First-principles data

Compound, Case, Functional, Remark, Mean chain tilt from the substrate normal [deg]
clean wurtzite ZnO(10-10) slab, "ordered monolayer of the alcohol C12H26O (R-OH → RO* + H*, R = dodecyl, H* on a surface anion), 4.47 molecules per nm², 3 per cell", rev-vdW-DF2, "this kind of calculation missed its lab check; such tilts were far too large; protons moved, so the layer isn't quite the equation's product", 39.7